Calculations on herzenbergite (SnS) (-3% biaxial strain parallel to (001)) with r2SCAN yield an E_strain of 5.999 meV/atom and a mean in-plane stress (negative in compression) of -1.303 GPa.